Simulation summary

## 2H-MoS2, oxygen atom occupying a sulfur lattice site (O(S)), 2H polytype, at the measured lattice, charge 0, C3v symmetry, local vibrational mode: the 3rd highest of 3, mostly of atoms other than the defect's O, in a phonon gap
DFT (r2SCAN) results
remark: its lab check passed, but had no case like this
harmonic frequency: 251 cm-1